Computed values

Formula	Symmetry	Case	Theory	Remark	Result
InGaZnO4	P2/m, #10	N dopant on an O site next to an In monovacancy, Ga and Zn ordered in rows, charge 0, spin 1, on the In site with 6 O at a mean 2.19 Å and the O site with 1 Ga and 3 In at a mean 2.15 Å, about C1 symmetry	PBEsol on HSE06 geometries	such values missed their lab check; not corrected for spin contamination; values under 150 MHz may be the supercell's	DSS 26511 MHz; spin-spin ZFS parameter abs(ESS) 112 MHz
(In + Ta)-doped rutile TiO2 (8-f.u. cell, Ti sites substituted with 4 In and 4 Ta)	-	lowest arrangement found, stress-free, space group P-421m	HSE06 on r²SCAN+rVV10 geometries	not checked against measurements	calculated energy gap 4.23 eV
cyclo[CCHCHCHCH] adsorbed on Si-terminated C54-TiSi2(111) precovered with 8.8 Si per nm²	-	1.36 nm² cell	RPBE//rev-vdW-DF2	the same calculation in rev-vdW-DF2 missed its lab check on clean surfaces	formation energy referenced to gas-phase CH4 and H2 7.20 eV
cobalt replacing aluminum at a Σ5 (310)[001] symmetrical tilt boundary in CsCl-structured RuAl	-	3.55 solute atoms per nm²	PBEsol + Landauer transport	the same calculation in r2SCAN missed its lab check on pure metals' clean boundaries; what a magnetic solute adds depends strongly on the functional; may not be converged	spin-up specific resistance 4.67 fΩ m²; RA_↓ 4.79 fΩ m²
InMe3 adsorbed on hydroxylated hexagonal La2O3(0001), with 10.0 OH per nm²	-	coverage 0.83 per nm², intact	r²SCAN+rVV10	one of several forms of this termination; the surface is metastable, as it has a lower form; a bond of the surface opens	net Bader charge of the adsorbate -0.09 e; vacuum-level change caused by the adsorbate 0.67 eV
fluorine–sulfur neutral-atom pair in isolation	-	lowest electronic state found, relative to the separate atoms	scalar-relativistic PBE0	not checked against measurements	interaction energy at a separation of 0.35 Å 951.3 eV; interaction energy at a separation of 0.4 Å 682.7 eV; interaction energy at a separation of 0.45 Å 508.9 eV; interaction energy at a separation of 0.5 Å 391.9 eV; interaction energy at a separation of 0.6 Å 237.4 eV; interaction energy at a separation of 0.7 Å 132.2 eV
amorphous In-Ga-Zn-O (In:Ga:Zn = 4:1:1)	-	In atom (bonded to 6 O; 2.72 Å from the defect) at interstitial H (charge +1; as a hydroxyl; nearest metals In at 2.7 Å, Ga at 2.7 Å, In at 2.7 Å, In at 2.8 Å and In at 2.9 Å)	r2SCAN	such values missed their lab check, which had only other elements; a learned potential made the glass	¹¹⁵In quadrupolar coupling constant C_Q 218 MHz; asymmetry parameter η of the electric field gradient tensor 0.81
amorphous In-Ga-Zn-O (In:Ga:Zn = 3:1:1)	-	In atom (neighbours O at 2.11, 2.13, 2.14, 2.17 and 2.30 Å; nearest metal In at 3.19 Å; 4.36 Å from the defect) at an O vacancy (charge +1; the missing O was bonded to 2 In and 1 Ga; nearest metals In at 1.7 Å, Ga at 2.0 Å, In at 2.3 Å, In at 3.0 Å and In at 3.4 Å)	r2SCAN	a learned potential made the glass; it may ionize in a larger cell; this form is never the stable one in HSE06	s-projected atomic spin population (PAW sphere) 0.004 electrons; spin-up minus spin-down p occupancy of the atom's PAW sphere 0.001 electrons; d spin density integrated over the atom's PAW sphere 0.001 electrons
S-adsorbed NiAl(110) (θ = 13.0 S/nm², initially adsorbate-free surface)	-	removal of one surface atom as Ni(g), 0.92 nm² cell	r²SCAN+rVV10	not checked against measurements; a rebuilt layer, which a real surface needn't reach; an upper bound; r2SCAN+rVV10's magnetism here may be an artefact	energy required for removal at the least strongly held site found, any ligands being taken from the surface 5.08 eV
Ir(111), with a quarter layer of O in fcc hollows (2×2)	-	C atom (in C9H15Pt; bonded to 3 H and Pt; 5.4 Å above the adsorbate-free surface's top heavy atom) of the adsorbed product of the step Pt(MeCp)Me3 → C9H15Pt* + H* (Pt(MeCp)Me3 dissociates at a C-H bond of the ring's methyl), coverage 0.98 per nm²	PBEsol ΔSCF on r²SCAN+rVV10 geometries	not checked against measurements; the product may have lower forms; a charge-transfer final state, so the main line may lie higher	C 1s core-electron binding energy shift ΔCEBE relative to C with 3 H and Pt as bonded neighbours in Pt(MeCp)Me3 vapour, after adding the work function of the surface without the adsorbate 0.46 eV
4-layer stack of H-MoTe2 in AbA CaC AbA BcB stacking	-	sites lettered from the bottom, anions in capitals	optB86b-vdW	not checked against measurements	⟨φ⟩_2 − ⟨φ⟩_1 (layer averages of the electrostatic potential at the atoms, numbered from the lowest layer) 60.5 mV; ⟨φ⟩_3 − ⟨φ⟩_2 (layer averages of the electrostatic potential at the atoms, numbered from the lowest layer) -53.9 mV; ⟨φ⟩_4 − ⟨φ⟩_3 (layer averages of the electrostatic potential at the atoms, numbered from the lowest layer) -63.6 mV
bare W(110) surface	-	reaction Hf(NMe2)4 → C8H23HfN4* + H* (by C-H scission; Hf(NMe2)4 = tetrakis(dimethylamido)hafnium) at a full inhibitor layer of butyl(dimethylamino)dimethylsilane (bound by SiMe2(nBu)(NMe2) → SiC8H20N* + ½ H2; 2.0 per nm²), 1.48 nm² cell, gas at 10 Pa	transition-state theory on optB88-vdW//r²SCAN+rVV10	not checked against measurements; an unconfirmed saddle; assumes that the H is carried off; the inhibitors move aside, over an unknown barrier; with estimated vibrations	log10(r_net / s⁻¹) per site at 150 °C, competing reactions neglected -10.4; log10(r_net / s⁻¹) per site at 250 °C, competing reactions neglected -9.7; log10(r_net / s⁻¹) per site at 350 °C, competing reactions neglected -9.2
cubic diamond (C)	-	substitutional Cu, net spin 2 μB at charge +1 and 3 μB at charge 0	HSE06 + one-dimensional multiphonon theory	the spin is unsure; from an extrapolated curve; other routes probably dominate; such values missed their lab check badly, and real capture can be far faster	hole trapping cross-section at room temperature, direct multiphonon mechanism, trap charge 0 before capture 6.2e-20 cm²; hole trapping cross-section at 150 K, direct multiphonon mechanism, trap charge 0 before capture 1.6e-20 cm²; hole trapping cross-section at 450 K, direct multiphonon mechanism, trap charge 0 before capture 2.9e-19 cm²; direct multiphonon hole capture coefficient at room temperature for the defect in charge state 0 9.2e-13 cm³/s; thermal activation energy of σp near 300 K, hole capture by the defect in charge state 0 0.08 eV
Al3Zr	I4/mmm, #139	Zr on the Al site, site of multiplicity 4 and symmetry 4mm, D023 structure	r²SCAN + dilute-defect thermodynamics	not checked against measurements	apparent defect formation energy at 300 °C, stoichiometric composition 1.64 eV; effective defect formation energy E_f,eff from the local Arrhenius slope of concentration at 300 °C, off-stoichiometric with 0.2 at.% excess Al 3.75 eV; effective defect formation energy E_f,eff from the local Arrhenius slope of concentration at 300 °C, off-stoichiometric with 0.2 at.% excess Zr 0.00 eV
5-atom silver cluster on the (0001) surface of titanium	-	lowest heaped or upright form	PBEsol	the program warned about an electronic state; the slab's magnetism may be an artefact	shortest Ag-Ag distance in the cluster 2.77 angstrom; nearest-neighbour distance to surface Ti 2.67 angstrom; sum of the Hirshfeld spin moments of the cluster atoms 0.0 μ_B; cluster adhesion energy referenced to the unrelaxed gas-phase cluster in its supported shape (positive means bound) 9.35 eV
Zn-segregated Cu(111)/Ru(0001) coincidence interface	-	one solute atom per 0.72 nm², matched at 13:12 surface cells, rotated by 16.1°, Ru strained by -2.7% and -2.7%	RPBE	not checked against measurements; an idealized interface, with no sites tried inside the Ru	solute segregation energy to the lowest-energy site from a substitutional site in bulk Cu (negative if bound) -0.15 eV
quartz (SiO2)	P3221, #154	C dopant on an O site next to a S dopant on an O site, charge +1, C1 symmetry, local vibrational mode: the only one, in a phonon gap	r2SCAN	its lab check passed, but had no case like this	¹²C→¹³C isotope shift of the harmonic frequency for the defect's C atom -29.4 cm^-1
Cl-terminated Si(100)-(2×1), one Cl per surface dimer atom	-	reaction Cl* + GeH4 → H* + GeH3Cl, 1.18 nm² cell	HSE06-D3(BJ)//r²SCAN+rVV10	not checked against measurements	reaction energy to the adsorbed products, relative to the separated reactants 0.19 eV; E(separated products) − E(separated reactants) 0.27 eV
amorphous In2O3	-	O atom (bonded to 3 In; 3.89 Å from the defect) at an O vacancy holding two H (charge +2; as one H on metal and a hydroxyl; the missing O was bonded to 4 In; nearest metals In at 2.1 Å, In at 2.5 Å, In at 2.8 Å, In at 2.9 Å and In at 3.5 Å)	HSE06 on r²SCAN geometries	such values missed their lab check; a learned potential made the glass	¹⁷O NMR quadrupolar coupling parameter C_Q 4.35 MHz
perovskite-structured SrTiO3	-	(111) film at -1% biaxial strain, space group P-1, pseudocubic axes a ≤ b ≤ c	LDA	not checked against measurements	cell parameter a 3.831 angstrom; length of lattice vector b 3.832 angstrom; c-axis lattice constant 3.852 angstrom; cell volume divided by the number of formula units 56.53 Å3; average cation–anion–cation bond angle between linked octahedra 169.8 °; maximum deviation of the cell angles from 90° 0.8 °
gas-phase dissociation MoCl4(NEtMe)⁺ → MoCl3(NEtMe) + Cl⁺	-	-	ωB97M-V//ωB97X-D3(BJ)	not checked against measurements; the ion is at best metastable	ΔE of dissociation at 0 K 6.70 eV
bare Cu(111)	-	isopropoxodimethylaluminium adsorbed on a full inhibitor layer of butanethiol (bound by BuSH → C4H9S* + ½ H2; 6.1 per nm²), less one molecule per cell,, 1.48 nm² cell, gas at 10 Pa	transition-state theory on rev-vdW-DF2//r²SCAN+rVV10	not checked against measurements; the inhibitors move aside, over an unknown barrier; with estimated vibrations	log10 of the equilibrium fractional coverage by the intact molecule at 250 °C, ignoring reactions -8.8
monoclinic HfO2	P21/c, #14	interstitial Mo atom, charge +2, spin 1, about Ci symmetry, nucleus: O with 4 Hf at 2.18 to 2.44 Å and 1 Mo at 2.37 Å, 2.37 Å from the atom with the most spin, mean of 2 alike	r²SCAN on HSE06 geometries	the ground state is unsure	CQ(¹⁷O) -3.30 MHz; spin-up minus spin-down electron count in the atom's Voronoi cell 0.014 electrons
wurtzite-type ZnO with magnesium substituted on 33.3% of the cation sites	-	(0001) film at +1% biaxial strain, one quasi-random Zn32Mg16O48 cell, uniform polarization reversal through the layered hexagonal structure	r2SCAN	not checked against measurements	ΔEsw (switching barrier) 151.7 meV per formula unit; ΔE between final and initial polarization states, E_final − E_initial, with dopants kept on their original sites -0.1 meV per formula unit
HfZrO4	Pc	Ga on Hf's site next to N on O's site, polar orthorhombic phase, Hf and Zr in alternate (001) planes, charge +2, at a 4-fold site of O, C1 symmetry, local vibrational mode: the only one	r2SCAN	its lab check passed, but had no case like this	Δω_harm (¹⁴N → ¹⁵N at the defect N) -18.7 cm^-1; change in harmonic vibrational frequency on ¹⁸O labelling of one ¹⁶O lying 1.43 Å from the N of the defect -13.2 cm^-1
HfO2 + 12.5 at.% Gd + 12.5 at.% Ta (cation basis), orthorhombic Pbca, antipolar	-	stress-free, one quasi-random Hf24Gd4Ta4O64 cell	r2SCAN	not checked against measurements	shortest lattice parameter of the pseudocubic cell 5.040 angstrom; middle pseudocubic lattice parameter 5.099 angstrom; longest pseudocubic lattice constant 5.251 angstrom
Ti segregated to the coincidence interface between Ru(0001) and Si-terminated 3C-SiC(111)	-	one solute atom per 0.76 nm², matched at 4:3 surface cells, rotated by 30°, SiC strained by 1.4% and 1.4%	RPBE	not checked against measurements; an idealized interface, with no sites tried inside the SiC	solute segregation energy to the lowest-energy site from a substitutional site in bulk Ru (negative if bound) -0.89 eV
the gas-phase dissociative ionization e⁻ + GaH2Cl → GaH2 + Cl⁺ + 2 e⁻	-	-	r²SCAN-D4//ωB97X-D3(BJ)	not checked against measurements	thermochemical reaction threshold ΔE(0 K) 17.56 eV
polar Pca2₁ HfO2 containing Ba on 9.38% of cation sites together with compensating O-site vacancies on 4.69% of O sites	-	stress-free, one quasi-random Hf29Ba3O61 cell	r²SCAN+rVV10	not checked against measurements; a more distorted form of the stress-free polar phase is lower	average high-frequency dielectric constant ε∞ 4.67
α-Al2O3(0001), hydroxylated, 15.3 bridging OH groups/nm²	-	reaction O-H* + Mo(NtBu)2(NMe2)2 → O-Mo(NtBu)2(NMe2)* + HNMe2 (first ligand exchange), 1.37 nm² cell	RPBE//r²SCAN+rVV10	r2SCAN+rVV10 missed its lab check on barriers; other bonds change too	reverse reaction barrier relative to the adsorbed product state 0.34 eV
aqueous cleavage of the Si-C bond of Si(OH)3-CH2Cl (a cluster model of a low-k film, as made or after a plasma) by acid hydrolysis with H3O⁺	-	3 further explicit waters, etchant at 1 mol/L, an alternative to the lowest path found, associative path	ωB97M-V/C-PCM//B3LYP-D4	this method missed its lab check; probably too high, as the hydronium must stay beside the bond	effective activation Gibbs energy at 25 °C (maximum rise above the lowest preceding minimum, reactants included) 202.3 kJ mol⁻¹
bare Ru(0001)	-	reaction NMe2* → NMe* + CH3* (ligand's decomposition on a metal; following HNMe2 → NMe2* + H), 1.01 nm² cell	r²SCAN+rVV10	not checked against measurements	energy of reaction -1.01 eV; ΔE_rxn, product at the best site found -1.09 eV